{"formula": "ordered Zr0.5Ti0.5SnS4", "case": "two-dimensional crystal", "xc": "DFT-HSE06", "remark": "doubtful: it includes the strain energy of another functional's geometry", "enthalpy of mixing from the two-dimensional end members ZrSnS4 and TiSnS4 of the same structure type [meV atom⁻¹]": 3.871}